A Ga atom (with a share of the trapped electrons; neighbours O at 1.89, 1.92, 2.09 and 2.28 Å; nearest metal In at 3.01 Å; 1.72 Å from the defect) at an O vacancy (charge 0; the missing O was bonded to 2 In and 1 Ga; nearest metals Ga at 1.7 Å, In at 2.0 Å, In at 2.5 Å, Zn at 2.9 Å and In at 3.0 Å) in InGaZnO4 (amorphous, quench rate = 270 K/ps) was studied in r2SCAN ΔSCF (remark: not checked against measurements; a learned potential made the glass), where its Ga 2p core-level shift (CLS) from the mean Ga binding energy in the pristine film equals -0.18 eV.